Formula  Theory  Remark  Result
amorphous Si52Y21Mg17Al10 oxynitride with 20% N  r2SCAN+rVV10  a learned potential made the glass  harmonic heat capacity (100 K) 0.223 J/(g K); harmonic heat capacity (150 K) 0.361 J/(g K); harmonic heat capacity (200 K) 0.474 J/(g K); harmonic heat capacity (250 K) 0.566 J/(g K); harmonic heat capacity (300 K) 0.639 J/(g K); harmonic heat capacity (400 K) 0.745 J/(g K)
a-B0.6Al0.4O1.5  r2SCAN with HSE06's shift  a learned potential made the glass  calculated Tauc gap 6.874 eV; refractive index at 633 nm 1.551